DFT results

| compound | symmetry | case | functional | computed band gap [eV] |
|---|---|---|---|---|
| Sb2Ga2SSe5 | P-3m1 | - | HSE06+D3(BJ) | 0.00 |
| SnClI3 | P63mc | - | B1WC | 2.73 |
| germanium tetrafluoride | I$\bar{4}$3m | under 2 GPa | mBJ | 9.39 |
| strontium nickel oxide (SrNi$_3$O$_4$) | Cmmm | at the lattice parameters of SrCu$_3$O$_4$ | WC | 0.00 |
| SnPt$_2$S$_3$Se$_3$ | P3m1 | -2.4% (0001) biaxial strain | DD-RSH-CAM+SOC | 1.04 |
| strontium zinc silicide (SrZnSi) | P$\bar{6}$m2 | - | HSE06 | 0.00 |
| WAu$_5$ intermetallic | P$\bar{6}$2m | +2.4% (0001) biaxial strain | HSE06 | 0.00 |
| Pb$_5$S$_2$SeTe$_2$ | I4mm | under 0.5 GPa | r2SCAN | 0.74 |